Calculated properties

AlCu5S4 (space group I-4) by r2SCAN => shear modulus 12 GPa, Young's modulus 32 GPa
SnAl3MgN5 (space group C2221) by r2SCAN => formation energy -1.1 eV/atom
NbLiO2 (space group P63/mmc) by r2SCAN => shear modulus 112 GPa, Young's modulus 275 GPa
Th3Sb2F6 (space group P-62m) by a fit to the RPA's screening (on r2SCAN's bands) => inverse range of the screening 1.26 Å⁻¹
BaIrSi3 (space group I4mm) by r2SCAN => bulk modulus 105 GPa
PtP4F12 (space group I-43m) by r2SCAN+rVV10 => calculated band gap 5.5 eV
Ga2ReW3C(100) slab (space group Fd-3m) by PBEsol => surface energy 2.2 J/m2
Au2Ti2C (space group P-3m1) by r2SCAN => density 11.32 g/cm³, energy above competing phases 40 meV/atom, cohesive energy 5.39 eV/atom, states at Fermi level 0.44 per eV per atom